First-principles data

bare Ru(0001), reaction [C4H4S]* + Ru(tmm)(CO)3 → [C4H4S]Ru(tmm)(CO)2* + CO (Ru(tmm)(CO)3 = tricarbonyl(trimethylenemethane)ruthenium) at a full inhibitor layer of thiophene (bound by thiophene → C4H4S*; 2.5 per nm²), 1.57 nm² cell / optB88-vdW//r²SCAN+rVV10 (remark: not checked against measurements) / E(adsorbed products) − E(separated reactants) -1.50 eV
AlH2Cl* dissociation to AlHCl* + H* at the (110) surface of molybdenum / optB88-vdW//rev-vdW-DF2 (remark: this method puts whole depositions too far uphill) / reaction energy at infinite separation of the adsorbed species -0.22 eV
BHCl2* dissociation to BHCl* + Cl* at the (111) surface of rhodium / RPBE//rev-vdW-DF2 (remark: not checked against measurements) / reaction energy at infinite separation of the adsorbed species -0.14 eV
Si(100)-(2×1) with two H per dimer, one on each dimer atom, reaction Si-H* + MoO2Br2 → Si-Br* + MoHO2Br, 1.18 nm² cell / r²SCAN+rVV10 (remark: not checked against measurements) / E(adsorbed products) − E(separated reactants) 0.04 eV / overall reaction energy, separated reactants to separated products 0.56 eV / desorption energy of the gaseous by-product 0.52 eV
the reaction Al(C2H5)F2* → Al(C2H5)F* + F* on Al-terminated Al3Ta(110) / RPBE//rev-vdW-DF2 (remark: this method puts whole depositions too far uphill) / reaction energy at infinite separation of the adsorbed species 0.65 eV
the reaction AlF3* → AlF2* + F* on Al-terminated RuAl(100) / optB88-vdW//rev-vdW-DF2 (remark: this method puts whole depositions too far uphill) / reaction energy at infinite separation of the adsorbed species 0.61 eV
W(110), with half a layer of O in threefold hollows (2×1), reaction H2 → H* + H* (with one H going to the surface's O), 1.13 nm² cell / rev-vdW-DF2//r²SCAN+rVV10 (remark: not checked against measurements) / E(adsorbed products) − E(separated reactants) -0.04 eV
amorphous Si3N4 surface with 4.3 F atoms and 4.3 NH groups per nm², reaction Mo(CO)6 → MoC6O6* (in which the surface's Si-N bond parts), 1.16 nm² cell / rev-vdW-DF2//r²SCAN+rVV10 (remark: not checked against measurements; its edge-sharing tetrahedra may be unusually reactive; one patch of a glass that a learned potential made; the slab has a lower form) / E(adsorbed products) − E(separated reactants) -0.30 eV
reaction Ni(Me-amd)2* → Ni(Me-amd)* + Me-amd* on Al/Ni-terminated NiAl(110), Me-amd: N,N'-dimethylacetamidinate / RPBE//rev-vdW-DF2 (remark: this method puts whole depositions too far uphill) / reaction energy at infinite separation of the adsorbed species -0.51 eV
amorphous SiO2 surface bearing 4.1 OH groups per nm², reaction O-H* + Ru(C6H6)(chd) → O-Ru(chd)(C6H6·H)* (Ru(C6H6)(chd) = (benzene)(1,3-cyclohexadiene)ruthenium), 1.45 nm² cell / r²SCAN+rVV10 (remark: not checked against measurements; one patch of a glass that a learned potential made; the slab has a lower form) / E(adsorbed products) − E(separated reactants) -0.20 eV
the reaction CH2NH2* → CH2NH* + H* on Mo/Si-terminated tetragonal MoSi2(110) / rev-vdW-DF2 (remark: not checked against measurements) / reaction energy at infinite separation of the adsorbed species -0.40 eV
CoO(CH2CHCH2)* dissociation to Co(CH2CHCH2)* + O* at the (0001) surface of cobalt / RPBE//rev-vdW-DF2 (remark: this method puts whole depositions too far uphill) / reaction energy at infinite separation of the adsorbed species 0.19 eV
reaction BF* + H* → HF* + B* on Ir(111) / optB88-vdW//rev-vdW-DF2 (remark: not checked against measurements) / reaction energy at infinite separation of the adsorbed species 2.25 eV
the reaction Mo((CH3)3CNH)((CH3)3CN)(NH)* → Mo((CH3)3CN)(NH)* + (CH3)3CNH* on Mo/N-terminated β-Mo2N(001) / r²SCAN+rVV10//rev-vdW-DF2 (remark: this method puts whole depositions too far uphill; the program warned about an electronic state) / reaction energy at infinite separation of the adsorbed species -0.09 eV
the reaction Ti(CH3CH(CH3)O)2* → Ti(CH3CH(CH3)O)(CH3C(CH3)O)* + H* on Si-terminated C49-TiSi2(021) (axes a < c < b) / r²SCAN+rVV10//rev-vdW-DF2 (remark: this method puts whole depositions too far uphill; the surface itself rearranges) / reaction energy at infinite separation of the adsorbed species -0.45 eV
fluorinated α-Al2O3(0001) with 15.3 F/nm², ligand transfer F* + Hacac → acac* + HF, which hands acac to a top Al atom (originally bonded to 3 O and 3 F), 1.37 nm² cell / rev-vdW-DF2//r²SCAN+rVV10 (remark: not checked against measurements; a surface atom is also pulled from its site; the product has a lower form) / overall reaction energy, separated reactants to separated products 2.28 eV / product desorption energy 0.78 eV
amorphous-phase Hf2Si2O5N2, reaction Si-N + NH3 → Si-NH2 + H-N of one molecule with one Si-N bond, at one 1.72 Å bond picked as typical, with the attacked Si bonded to 2 O and 2 N, and the leaving N to 3 Si at angles of 109° and 128° to the bond / PBE0-D3(BJ) on r²SCAN+rVV10 geometries (remark: the same calculation in r2SCAN+rVV10 missed its lab check on reaction energies; a learned potential made the glass; other bonds change too; the search is unsure in glasses with a metal; the attacked bond doesn't fully break) / ΔEr with respect to the isolated gas molecule and the empty glass host (exothermic if < 0) 1.30 eV
CHCCHCHCC* decomposition to CHCCH* + CHCC* on an Si-terminated IrSi(011) slab with axes labelled so that b < a < c / optB88-vdW//rev-vdW-DF2 (remark: not checked against measurements) / reaction energy at infinite separation of the adsorbed species 0.91 eV
SiClN(CH3)2(a) → SiN(CH3)2(a) + Cl(a) on the (110) face of CsCl-prototype RuSi terminated by both Ru and Si / rev-vdW-DF2 (remark: not checked against measurements) / reaction energy at infinite separation of the adsorbed species 0.56 eV
reaction Ni(CH2CHCH2)(Cp)* + H* → Ni(CH2CHCH2)* + CpH* on Ni/Si-terminated NiSi(111) / optB88-vdW//rev-vdW-DF2 (remark: this method puts whole depositions too far uphill) / reaction energy at infinite separation of the adsorbed species -1.82 eV
bare Si0.5Ge0.5(100), with buckled dimers (p(2×2)), reaction PH3 → PH2* + H*, 1.22 nm² cell / optB88-vdW//r²SCAN+rVV10 (remark: not checked against measurements; one random arrangement of the alloy) / E(adsorbed products) − E(separated reactants) -1.39 eV
the reaction Al(CH3CH(CH2)CH3)3Cl* + ScCp2* → Sc(CH3CH(CH2)CH3)Cp2* + Al(CH3CH(CH2)CH3)2Cl* on Al/Sc-terminated Al3Sc(111) / r²SCAN+rVV10//rev-vdW-DF2 (remark: this method puts whole depositions too far uphill; a pose with a barely broken bond is lower) / reaction energy at infinite separation of the adsorbed species -0.18 eV
the reaction TiCpCl3* + H* → TiCl3* + CpH* on Al-terminated γ-TiAl(110) / r²SCAN+rVV10//rev-vdW-DF2 (remark: this method puts whole depositions too far uphill; the energy of spin polarization is rev-vdW-DF2's; the slab's lower magnetic state isn't used) / reaction energy at infinite separation of the adsorbed species 0.30 eV
the reaction cyclo[CH2CH2CH2CH2CH]* → cyclo[CH2CH2CH2CHCH]* + H* on Si-terminated PtSi(011) (axes b < a < c) / RPBE//rev-vdW-DF2 (remark: not checked against measurements) / reaction energy at infinite separation of the adsorbed species -0.24 eV